First-principles data

Crystal & Symmetry & Functional & Binding energy Eb between chains [meV/Å] \\
\hline
Tl2O & P42/mnm & rev-vdW-DF2 & 66 \\